Crystal	System	Theory	Remark	Average cation Bader charge in cation layer 1 (counted from the positive polar surface) [e]	Average cation Bader charge in cation layer 2 (counted from the positive polar surface) [e]	Average cation Bader charge in cation layer 3 (counted from the positive polar surface) [e]	Average cation Bader charge in cation layer 4 (counted from the positive polar surface) [e]	Average cation Bader charge in cation layer 5 (counted from the positive polar surface) [e]	Average cation Bader charge in cation layer 6 (counted from the positive polar surface) [e]
a free-standing (111) film of 10 cation layers cut from polar orthorhombic (Pca21) ZrO2	polar axis c, with 1 × (OH⁻ added on the positive face and H⁺ added on the negative face) per 46 Å² cell	r2SCAN+rVV10	not checked against measurements	2.65	2.68	2.68	2.68	2.68	2.68